Hf₃S₅Te (P3m1, trigonal), shear strain of +4.5% between the [112̄0] and [0001] directions / rev-vdW-DF2 / density of states within about 0.2 eV of the Fermi energy 0.208 states/eV per atom / E_strain 1.625 meV/atom / tangential stress 0.494 GPa
Zr2TeSe (P-6m2) / MS2 / density of states within about 0.2 eV of the Fermi energy 0.363 states/eV per atom / mean Fermi velocity ⟨vF⟩ 3.488 10⁵ m/s
A15 Nb3Sn (Pm-3n) / LDA / density of states within about 0.2 eV of the Fermi energy 1.496 states/eV per atom
TaTi2S2Se4 (Cm) / vdW-DF-cx / density of states within about 0.2 eV of the Fermi energy 0.457 states/eV per atom